Calculations on an In atom (with a share of the trapped electrons; neighbours O at 2.16, 2.34, 2.40 and 2.64 Å; nearest metal Ga at 2.94 Å; 2.52 Å from the defect) at an O vacancy holding one H (charge -1; as H on metal; the missing O was bonded to 1 In and 2 Ga; nearest metals Ga at 1.9 Å, In at 2.5 Å, Ga at 2.7 Å, In at 3.0 Å and In at 3.6 Å) in non-crystalline In–Ga–Zn oxide with [In]:[Ga]:[Zn] = 1:2:1 with HSE06 on r²SCAN geometries (remark: such values missed their lab check, which had only other elements; a learned potential made the glass; metals trap two of the electrons, and in HSE06 such forms are almost never as stable as charge +1; includes a lasting rearrangement of the glass) yield a ¹¹⁵In quadrupole coupling C_Q (eQV_zz/h) of -406 MHz and an EFG asymmetry parameter η of 0.53.
With ωB97X-D3(BJ), we obtain for gaseous NiH(acac)⁺ (doublet, cation of: (acetylacetonato)hydridonickel) a center-to-ligand Ni-H separation of 1.409 Å, a center-to-ligand Ni-O separation of 1.794 Å, a θ(H–Ni–O) of 91 ° and an O–Ni–O interatomic angle of 108 °.
Calculations on a free-standing (010) film of 6 cation layers cut from polar orthorhombic (Pca21) ZrO2 (polar axis c, with 2 HF taken up on each face per 27 Å² cell) with r²SCAN+rVV10 (remark: not checked against measurements; sensitive to the arrangement of H) yield a mean Bader charge of the cations in cation layer 1 from the higher-vacuum-level face of 2.74 e, a mean Bader charge of the cations in cation layer 2 from the higher-vacuum-level face of 2.68 e, a mean Bader charge of the cations in cation layer 3 from the higher-vacuum-level face of 2.68 e, a mean Bader charge of the cations in cation layer 4 from the higher-vacuum-level face of 2.68 e, a mean Bader charge of the cations in cation layer 5 from the higher-vacuum-level face of 2.68 e and a mean Bader charge of the cations in cation layer 6 from the higher-vacuum-level face of 2.74 e.
Calculations on the Sb(B) defect in c-BN (q = +1, 1 unpaired spin, defect density 1e20 cm⁻³, without phonon-carrier scattering) with r²SCAN + T-matrix and Boltzmann transport (remark: this method missed its lab check on dopants that give free carriers; the defect's scattering is probably a little low; leaves out scattering by the defect's spin or reorientation) yield an average phonon-defect scattering rate at 3 THz of 4.4 ns⁻¹, an average phonon-defect scattering rate at 4 THz of 35 ns⁻¹, an average phonon-defect scattering rate at 6 THz of 610 ns⁻¹, an average phonon-defect scattering rate at 8 THz of 97 ns⁻¹, an average phonon-defect scattering rate at 12 THz of 100 ns⁻¹ and an average phonon-defect scattering rate at 16 THz of 140 ns⁻¹.
Calculations on the reaction SiMe(NMe2)3 → SiMe(NMe2)2* + NMe2* (SiMe(NMe2)3 = tris(dimethylamino)(methyl)silane) on amorphous HfO2 with 6.7 OH/nm² (lateral cell area 1.19 nm², under 10 Pa of gas) with transition-state theory on optB88-vdW//r²SCAN+rVV10 (remark: r2SCAN+rVV10 missed its lab check on sticking probabilities; one patch of a glass that a learned potential made; with estimated vibrations) yield a log k (base 10, k in s⁻¹) for the surface reaction from the adsorbed state at 250 °C of -4.1.
With PBE0-D3(BJ)//ωB97X-D3(BJ), we obtain for the gas-phase reaction Hf(CH3O)3Cp + B(OH)(OSiH3)2 → Hf(OB(OSiH3)2)(CH3O)2Cp + CH3OH (second reactant: a molecular model of boron's hydroxyl; surface modeled: silica) (remark: not checked against measurements; the saddle lies below the separated products) an enthalpy of activation at 298 K (singlet pathway, from separated reactants) of -21.3 kJ mol⁻¹.
Calculations on C on N's site next to Li on Al's site in wurtzite AlN (space group P63mc) (in its lowest form at each charge) with DFT-r2SCAN (remark: the pair may not be bound; not checked against measurements) yield a (−2/−3) level relative to the valence band maximum of 3.56 eV, a pressure derivative of the (-2/-3) level position above the valence-band maximum of 13 meV/GPa and a pressure coefficient of the depth of the (-2/-3) charge transition level below the conduction band edge of 29 meV/GPa.
Calculations on an extra Co atom in amorphous HfO2 (charge +2, Fermi level at mid-gap, mean over cells' lowest sites) with r²SCAN+rVV10 on r²SCAN geometries (remark: not checked against measurements; a learned potential made the glass) yield a solution energy relative to bulk Co of 0.66 eV and a dissolution energy with respect to a free Co atom of -4.24 eV.
Calculations on N on O's site in amorphous In-Ga oxide (In:Ga = 3:1) (at an O site originally bonded to Ga at 1.89 Å, Ga at 1.98 Å, In at 2.15 Å, In at 2.45 Å) with DFT-HSE06 (remark: a learned potential made the glass; not checked against measurements, and a related check on crystals missed; one site in one model) yield a (+1/−1) level relative to the valence band maximum of 1.95 eV.
With DFT-r2SCAN, we obtain for TiN (space group Fm-3m) ((100) biaxial tension, equal in-plane strains, zero out-of-plane normal stress) a biaxial modulus in the linear elastic regime of 705 GPa.
Calculations on the Zn(Si) defect in Si (charge -1, spin 1/2, about Cs symmetry, nucleus: Zn with 4 Si at 2.35 to 2.50 Å, part of the defect, 2.5 Å from the atom with the most spin) with DFT-HSE06 yield a CQ(⁶⁷Zn) of 35.1 MHz, an EFG asymmetry parameter η of 0.04, a ∫(ρ↑ − ρ↓) dV over the atom's Voronoi cell of 0.129 electrons, a s contribution to the site's PAW-sphere spin magnetisation of -0.002 electrons, a p-projected spin magnetization within the atom's PAW sphere of 0.058 electrons and a d-orbital spin population in the atom's PAW sphere of 0.010 electrons.
Calculations on the reaction Mo(PhEt)2 → C16H19Mo* + H* (by C-H scission; Mo(PhEt)2 = bis(ethylbenzene)molybdenum) on clean tungsten (110) surface (1.13 nm² supercell) with optB88-vdW//r²SCAN+rVV10 (remark: not checked against measurements; a structure isn't fully relaxed) yield a reaction energy from the separated reactants to the adsorbed products of -3.78 eV.
Calculations on an extra Ba atom in organosilicate glass (SiCOH) with two methyl groups to three Si (charge 0, mean over cells' lowest sites) with PBEsol on r²SCAN geometries (remark: not checked against measurements; the glass is a bond-switching model) yield a solution energy relative to bulk Ba of -0.03 eV and a dissolution energy with respect to a free Ba atom of -2.15 eV.
Calculations on the gas-phase reaction GaH2⁻ → GaH⁻ + H with ωB97M-V//ωB97X-D3(BJ) (remark: not checked against measurements) yield a dissociation energy at 0 K of 2.75 eV.
Calculations on the conversion of Ru(PF3)* to PF3* and Ru* on the phosphorus-covered (5.9 atoms/nm²) (0001) face of ruthenium (surface cell area 1.02 nm²) with RPBE//rev-vdW-DF2 (remark: the surface itself rearranges; an adsorbed state may be short-lived; the barrier may be too low, as DFT didn't follow the whole path) yield an Ea of the reverse step, with the products adsorbed apart as the reference of 0.64 eV.
Calculations on V(N)–P(Si) in beta-Si3N4 (charge -3, spin 1/2, on the N site with 3 Si at a mean 1.74 Å, about Cs symmetry, nucleus: N with 3 Si at 1.72 to 1.77 Å, 3.08 Å from the atom with the most spin, mean of 2 alike) with DD-PBE0 on HSE06 geometries (remark: its atoms moved far from the named sites) yield an isotropic ¹⁴N hfcc of 15.0 MHz, a ¹⁴N dipolar HFCC A_dip (A∥ = A_iso + 2A_dip) of 1.74 MHz, a CQ(¹⁴N) of -2.45 MHz and a ∫(ρ↑ − ρ↓) dV over the atom's Voronoi cell of 0.039 electrons.
Calculations on Cl on O's site in amorphous Ga2O3 (at an O site originally bonded to Ga at 1.86 Å, Ga at 1.94 Å, Ga at 2.05 Å, Ga at 2.08 Å) with HISS (remark: a learned potential made the glass; not checked against measurements; one site in one model; the ion has left its site, so it's more like an interstitial near a neutral vacancy; includes a lasting rearrangement of the glass; a lower form of another sort isn't counted) yield a (+1/−1) level's depth below the conduction band minimum of 0.39 eV.
With DLPNO-CCSD(T)/CBS//B3LYP-D4 plus ωB97M-V/SMD solvation, we obtain for the aqueous cleavage of the Si-O bond of Si(OH)3-OH by NH3 (3 further explicit waters, etchant at 1 mol/L, associative path) (remark: this method missed its lab check) a maximum Gibbs energy rise from the reactants or any minimum to a later transition state at 25 °C of 118.8 kJ mol⁻¹ and a per-bond log10 TST rate (rate in s⁻¹) for 1 M etchant at T = 25 °C of -8.0.
Calculations on the initial uptake of trichloro(cyclopentadienyl)hafnium with no inhibitor on bare TiN(100) versus amorphous SiO2 with 4.1 OH per nm² (at 10 Pa precursor) with transition-state theory on r²SCAN+rVV10 (no better than guessing on published processes) (remark: this method missed its lab check on sticking probabilities; first steps on ideal surfaces, not a film's selectivity; one patch of a glass that a learned potential made; the slab has a lower form; this approach missed its lab check on selectivity; uptake on SiO2 may be too low; uptake on TiN(100) may be too high) yield a log₁₀ of the uptake selectivity ratio, TiN(100) over SiO2, at 150 °C of 1.2, a log₁₀ of the uptake selectivity ratio, TiN(100) over SiO2, at 250 °C of 2.2 and a log₁₀ of the uptake selectivity ratio, TiN(100) over SiO2, at 350 °C of 2.8.
With PBEsol + harmonic transition-state theory on rescaled r²SCAN geometries and vibrations, we obtain for C(i) diffusion in AuAl2 (space group Fm-3m) (CH4 and H2 partial pressures of 1 bar each, dilute-solution approximation, compound formation neglected) (remark: not checked against measurements) a log₁₀[Φ/(atoms m⁻¹ s⁻¹)] at 100 °C of -38.0, a log₁₀[Φ/(atoms m⁻¹ s⁻¹)] at 400 °C of -8.5 and a log₁₀[Φ/(atoms m⁻¹ s⁻¹)] at 800 °C of 5.5.
Calculations on N at the Σ5 (001) twist grain boundary in fcc Rh (interstitial, 1.38 solute atoms per nm²) with PBEsol + Landauer transport (remark: the same calculation in r2SCAN missed its lab check on pure metals' clean boundaries; may not be converged) yield an additional specific resistance due to the solute of 0.025 fΩ m², an area-specific resistance of 0.446 fΩ m², an electron reflection coefficient R (mean) of 51.3 % and an areal Landauer conductance of 1.151 ×10¹⁵ S/m².
With RPBE-D3//r²SCAN+rVV10, we obtain for SiH3Cl adsorbed on amorphous SiO2 with 4.1 OH per nm² (coverage 0.69 per nm², intact) (remark: the same calculation in r2SCAN+rVV10 missed its lab check; one small patch, and a learned potential made the glass; the surface is metastable, as it has a lower form) an energy of adsorption, negative when adsorption is favorable of -0.54 eV.
With B2GP-PLYP-D3(BJ)//ωB97X-D3(BJ), we obtain for the gas-phase dissociative ionization e⁻ + Mg(OH)(OtBu) → Mg(OtBu)⁺ (rearranged) + OH + 2 e⁻ (remark: not checked against measurements) a 0 K thermochemical limit for the reaction of 11.72 eV.
With DFT-r2SCAN, we obtain for an O atom (bonded to 2 In and 2 Ga; 3.52 Å from the defect) at an O vacancy (charge +2; the missing O was bonded to 2 In, 1 Ga and 1 Zn; nearest metals In at 2.3 Å, In at 2.3 Å, Zn at 2.5 Å, Ga at 2.9 Å and Ga at 3.2 Å) in InGaZnO4 in the amorphous state (remark: not checked against measurements; a learned potential made the glass; without the cell's charged background, about 0.2 eV higher per unit of positive charge; with the core hole its sign may differ) an initial-state ΔBE(O 1s) vs. the O mean in the defect-free film of 0.37 eV and an initial-state contribution to the O 1s binding energy shift, referenced to the same atom with no defect present of 0.23 eV.
With HSE06 (partly with r²SCAN force constants) + T-matrix and Boltzmann transport, we obtain for the As(Ga) defect in GaN (1e20 neutral defects per cm³ at 300 K, in the relaxation time approximation) (remark: the same calculation in r2SCAN missed its lab check) a phonon frequency at 50% cumulative lattice thermal conductivity of 2.0 THz and a MFP at the 50% point of the phonon thermal conductivity accumulation function of 900 nm.
Calculations on Zn on Cu's site in Cu2O (space group Pn-3m) with DFT-HSE06 (remark: this method missed its lab check on levels) yield a zero-phonon line energy E_ZPL for capture of a hole by the defect with charge 0 of 1.37 eV, a relaxation energy for hole capture in charge state 0 of 0.31 eV, a mean phonon energy Eph for capture of a hole by the 0 charge state of 42 meV, a classical activation barrier to radiationless hole capture at a centre of charge 0 of 0.90 eV, a PL peak position for radiative hole capture by the 0 charge state of 1.06 eV and an emission linewidth at 300 K for hole capture by the 0 charge state of 0.33 eV.
With r²SCAN on r²SCAN+rVV10 geometries, we obtain for one Kr atom in amorphous Si4O5N2 (remark: not checked against measurements; a learned potential made the glass) a median permeation activation energy EP (5 cells, maximum along the most favorable pathway through the glass, measured from the free gas) of 3.37 eV and a 5-cell median of the bottleneck energy on the easiest diffusion path through the glass, relative to the most stable site of 3.37 eV.
With r²SCAN+rVV10, we obtain for tetragonal (P42/nmc) Hf0.5Zr0.5O2 with Al on 6.25% of the cation sites, Ga on 6.25% of the cation sites and compensating vacancies on 3.12% of the O sites (stress-free, one quasi-random Hf14Zr14Al2Ga2O62 cell) (remark: the tetragonal cell is distorted, and is tetragonal only on average) an ECN of Ga of 4.0, a mean bond length around Ga of 1.851 Å, an ECN of O of 3.1 and a mean bond length around O of 2.089 Å.
With scalar-relativistic r²SCAN, we obtain for an isolated system of one neutral niobium atom and one neutral tellurium atom (lowest-energy spin-unrestricted solution found) a ⟨S²⟩(R = 0.35 Å) of 3.76, a ⟨S²⟩(R = 0.4 Å) of 0.76, a ⟨S²⟩(R = 0.45 Å) of 0.77, a ⟨S²⟩(R = 0.5 Å) of 15.77, a ⟨S²⟩(R = 0.6 Å) of 0.75 and a ⟨S²⟩(R = 0.7 Å) of 0.75.
Calculations on the gas-phase reaction Sn(NMe2)4 + HF → SnF(NMe2)3 + HNMe2 with transition-state theory on r²SCAN-D4//PBE0-D3(BJ) (remark: not checked against measurements; the reactants first form a complex; the barrier from the reactants' complex may be much higher; at the collision or kT/h limit) yield a log10 of the effective first-order rate constant in s⁻¹ for 100 Pa of coreactant at 400 °C of 6.9.
Calculations on an O vacancy with added S near the interface of amorphous SiO2 on amorphous InGaZnO4 (model 2) (0.4 Å into the amorphous SiO2 from interface 1) with DFT-r2SCAN (remark: one site in one model; shallow levels aren't counted; includes a wider rearrangement of the stack) yield an energetically favored charge state with the Fermi level at the top of the valence band of amorphous InGaZnO4 of 2 e and a stable charge q with the Fermi energy at the amorphous InGaZnO4 conduction-band edge of 0.00 e.
With unimolecular rate theory on PBE0-D3(BJ), we obtain for gaseous Cu(hfac)2 (10 Pa in 100 Pa of N2, hfac: hexafluoroacetylacetonate) (remark: the same calculation in ωB97M-V missed its lab check on main-group rates) a log₁₀ k_uni,tot (s⁻¹), upper bound for one-step decomposition at T = 100 °C of -21.0, a log₁₀ k_uni,tot (s⁻¹), upper bound for one-step decomposition at T = 200 °C of -12.3, a log₁₀ k_uni,tot (s⁻¹), upper bound for one-step decomposition at T = 300 °C of -6.5, a log₁₀ k_uni,tot (s⁻¹), upper bound for one-step decomposition at T = 400 °C of -2.4 and a lower bound on the temperature at which the total one-step unimolecular decomposition rate reaches 0.01 s⁻¹ of 410 °C.